Simulation summary

compound  case  method  shortest bond distance around Zr at the energetically preferred domain-wall site [Å]  net Bader charge of Zr at its preferred position at the wall [e]  distance from Zr to its nearest bonded neighbour in the preferred domain [Å]  Bader charge on Zr in the energetically favored domain [e]
Zr in place of Hf at the head-to-tail 90° domain wall on (011) in polar orthorhombic (Pca21) Hf0.5Zr0.5O2  a twin that exchanges b and c, by the operation (a,c,b), cations ordered in planes that alternate along a, charge 0, defect at (0, 0, 0) of the non-polar parent's cell, one defect per 75 Å² of wall  r2SCAN+rVV10  2.03  2.69  2.03  2.69